| Formula | Symmetry | Case | Theory | Remark | Maximum zone-center phonon frequency (no LO-TO splitting) [1/cm] |
|---|---|---|---|---|---|
| In2Al3As2Sb3 | R3m | -4.5% biaxial strain in the (0001) plane, other dimensions held | DFT (PBEsol) | without LO-TO splitting | 388 |
| rock-salt yttrium(III) nitride | Fm-3m | (001) plane strained biaxially by +1% | DFT (PBEsol) | without LO-TO splitting | 224 |
| In4Al2PAs5 | P3m1 | - | PET-MAD-S 1.6 (machine-learned potential) | without LO-TO splitting | 420 |
| ordered GaP0.5Sb0.5 | Cm | in the Ga2AsSb lattice | DFT (PBEsol) | without LO-TO splitting | 324 |